AlN(0001), with OH on three in four of the top Al atoms and H2O on the rest, Cl atom (no bond to the surface; accepting 3 H bonds from O) of reacted SiH2Cl2 (split into ClH2Si (on O) and Cl (with no bond to the surface)), coverage 1.00 per nm²
functional: HSE06 ΔSCF on r2SCAN+rVV10 geometries
remark: not checked against measurements; the slab has an unscreened polarization field; the surface is metastable, as it has a lower form; other products may be lower
Cl 2p3/2 core-level shift (CLS) from the line of Cl bound to Si in gas-phase SiH₂Cl₂: -4.16 eV

hydroxylated (0001) surface of hexagonal La₂O₃ with 10.0 OH groups per nm², Cl atom (in Cl3Si; bonded to Si; one of 3 alike) of reacted SiCl4 (split into Cl3Si (on O) and Cl (on La)), at a coverage of 0.83/nm²
functional: HSE06 ΔSCF on r2SCAN+rVV10 geometries
remark: not checked against measurements; one of several forms of this termination; the surface is metastable, as it has a lower form; other products may be lower; a little less sure, as it converged slowly
Cl 2p3/2 core-level shift (CLS) from the line of Cl bound to Si in gas-phase SiCl₄: -2.93 eV

OH-terminated m-ZrO₂(1̄11) (4.5 bridging OH nm⁻²), Cl atom (in C10H10ClHf; bonded to Hf; accepting an H bond from O) of reacted HfCp2Cl2 (split into C10H10ClHf (on O) and Cl (on Zr)), at a coverage of 0.75/nm²
functional: r2SCAN ΔSCF on r2SCAN+rVV10 geometries
remark: not checked against measurements; other products may be lower
core-level Cl 2p3/2 binding-energy shift (relative to Cl bonded to Hf in gaseous HfCp2Cl2): -0.47 eV
initial-state part of the Cl 2p3/2 shift (relative to Cl bonded to Hf in gaseous HfCp2Cl2): 0.47 eV
final-state (screening) part of the Cl 2p3/2 shift (relative to Cl bonded to Hf in gaseous HfCp2Cl2): -0.94 eV

bare (1̄11) surface of monoclinic HfO₂, Cl atom (bonded to 2 Hf of the surface) of reacted WCl6 (split into Cl5W (on Hf and O) and Cl (on Hf)), at a coverage of 0.76/nm²
functional: HSE06 ΔSCF on r2SCAN+rVV10 geometries
remark: not checked against measurements; other products may be lower
Cl 2p3/2 core-level shift (CLS) from the line of Cl bound to W in gas-phase WCl₆: -1.95 eV

bare (010)-oriented β-Ga₂O₃ surface, Cl atom (in Cl3Zr; bonded to Zr, and to Ga of the surface; one of 2 alike) of reacted ZrCl4 (split into Cl3Zr (on Ga and O) and Cl (on Ga)), at a coverage of 0.73/nm²
functional: HSE06 ΔSCF on r2SCAN+rVV10 geometries
remark: not checked against measurements; the surface is metastable, as it has a lower form; other products may be lower
Cl 2p3/2 core-level shift (CLS) from the line of Cl bound to Zr in gas-phase ZrCl₄: -1.35 eV